DFT results

Crystal; Symmetry; System; Functional; Remark; Result
dimerized Si(100) (2×1) with a single Br chemisorbed on every dimer atom; -; one impact of a neutral 25 eV Ne atom, incident along the normal, aimed at a point 0.1 Å from the highest Si atom, on a line that passes 0.77 Å from Br 2.1 Å above the top and 0.10 Å from Si at the top, slab at 0 K, depths below the host's highest atom, negative above it; r2SCAN molecular dynamics; one trajectory, not a mean; "kinetic energy of the projectile (at 27.1 fs) 13.94 eV; kinetic energy of the projectile (at 33.1 fs) 7.99 eV; kinetic energy of the projectile (at 42.5 fs) 7.04 eV; kinetic energy of the projectile (at 49.8 fs) 9.10 eV; kinetic energy of the projectile (at 63.7 fs) 9.25 eV; kinetic energy of the projectile (at 70.6 fs) 9.25 eV"
Al3Nb; I4/mmm; N interstitial defect (N_i), most stable site, N next to 5 Al and 1 Nb, N taken from NH3 with release of H2; r2SCAN+rVV10 on rescaled r2SCAN geometries; not checked against measurements; "solution energy (without zero-point energy) 1.58 eV; solution energy (with zero-point energy from r2SCAN) 1.15 eV"